DFT results

formula  symmetry  system  theory  remark  result
Y₂FeIrGa₄  Amm2  -  r2SCAN+rVV10  not the ground state  density of states within about 0.2 eV of the Fermi level 0.514 states/eV per atom; spin polarisation near the Fermi level -26.08 %; largest spin moment on one atom 2.696 μB
Mg₂MnBr₆  P3̄1m  -  PBEsol  -  largest spin moment on one atom 4.350 μB
Li4Cl3Br  Pm-3m  -  r2SCAN  -  lattice constant a 5.188 Å
Ir7Ni  Fm-3m  Ru substituting for Ir (next to 12 Ir), 1 in 28  r2SCAN  -  lattice constant a 7.630 Å; mean distance from the doped site to its 12 nearest neighbours 2.689 Å; change in volume per atom -0.178 %
YZnPS  R3̄m  ultrathin sheet, 2-layer slab  r2SCAN+D3(BJ)-ATM  -  ionization potential 6.48 eV
Hf2PdCu2  P4/mbm  Ni substituting for Pd, 1 in 6  r2SCAN  -  substitution energy 1.06 eV
Hf₃AlC  Cmcm  -  r2SCAN  -  density of states within about 0.4 eV of the Fermi level 0.493 states/eV per atom
Ir7Al  Fm-3m  Zn substituting for Al, 1 in 4  PBEsol  -  substitution energy 1.52 eV
VNi₂Te₃  P2₁/m  ultrathin sheet, 1-layer slab  rVV10  -  cleavage energy 0.48 J/m²
ordered Rb₀.₅Na₀.₅PbAs  P3m1  -  MACE-MPA-0 (machine-learned potential)  -  formation energy -0.28 eV per atom
HfZr6N7  C2/m  neutral N vacancy (site 2 of 4), 28-atom cell, from the pure elements  r2SCAN  -  formation energy 3.57 eV
PdAu2Sn4  C2/m  (010) surface, 8.3 Å film  vdW-DF3-opt2  -  density of states within about 0.2 eV of the Fermi level 0.534 states/eV per atom
CoNiW₂P₄  P3̄m1  neutral Ni antisite on the Co site, 32-atom supercell, referenced to the pure elements  SevenNet-l3i5 (machine-learned potential)  -  formation energy 0.30 eV
YScAuAg  P4mm  (110) surface, 4.9 Å film  TM  -  work function 3.48 eV
Ni₂CuAl(100) surface  I4/mmm  7.4 Å thick film  r2SCAN  -  surface energy 2.26 J/m²
TiRu₄Si₂Ge  Pmmm  -  r2SCAN  -  formation energy -0.64 eV per atom
HfPt₃Se₆Te₂  P3m1  -  r2SCAN+D3(BJ)  -  density of states within about 0.4 eV of the Fermi level 0.253 states/eV per atom
La2GeI2  -  sheet  r2SCAN  -  electron affinity 4.39 eV
CaZnF₅  C2/c  Hg-on-Zn substitution, substituted fraction x = 1/4  PBEsol  -  substitution energy 2.15 eV
K₅AuCl₄(100) surface  C2/m  12.9 Å thick film  PET-OMat-S+D3(BJ) (machine-learned potential)  -  surface energy 0.42 J/m²
MgTi₂Pt₂(100) surface  P4/mbm  11.3 Å thick film  PBEsol  -  work function 4.12 eV
TaMo₂C₂  C2/m  -  BLYP  -  density of states within about 0.4 eV of the Fermi level 0.515 states/eV per atom
SrCa2Al  P4/mmm  neutral Sr-on-Ca antisite, 32-atom cell, from the pure elements  PBEsol  -  formation energy 0.07 eV
NaLuSO  Fdd2  -  r2SCAN  doubtful: the cell's symmetry or starting geometry may have kept it from a lower structure  volume 17.0 Å³ per atom
PbBiVO₅  P1̄  neutral Bi vacancy, 32-atom simulation cell  mTASK  -  calculated widest gap near the Fermi level 1.290 eV; calculated gap between filled and empty levels 0.695 eV
Pb₂CdSn₂S₅(112̄0) surface  R3̄m  4.1 Å thick film  LDA  doubtful: it includes the strain energy of another functional's geometry  surface energy 0.30 J/m²
Cs₃PtO₄(100) surface  I4/mmm  6.7 Å thick film  HSE06  doubtful: the cells may be in different spin or electronic states, so their differences needn't come from the stated change  density of states within about 0.2 eV of the Fermi level 0.616 states/eV per atom
FeIr4Al3  P4/mmm  -  HSE12s  -  density of states within about 0.4 eV of the Fermi level 0.177 states/eV per atom; spin polarisation near the Fermi level 42.37 %; largest spin moment on one atom 3.881 μB
Hf2CuGa2  P4/mbm  -  PET-OMAD-S (machine-learned potential)  -  lowest optical phonon at the zone centre (negative if imaginary) 39.82 cm⁻¹
V₃C₂(0001) surface  R3̄c  6.8 Å thick film  PBEsol  -  density of states within about 0.2 eV of the Fermi level 0.572 states/eV per atom; spin polarisation near the Fermi level 23.27 %; largest spin moment on one atom 0.804 μB
Ba₄Sr₄Ca₅(100) surface  I4/m  7.4 Å thick film  r2SCAN  -  mean distance to the nearest neighbour 3.984 Å; distance between the film's outermost nuclei 7.045 Å; shortest distance between two atoms 3.767 Å
CsKSb3  Fmmm  neutral K vacancy, 30-atom cell  r2SCAN  doubtful  net spin moment of the cell 0.000 μB; largest spin moment on one atom 0.000 μB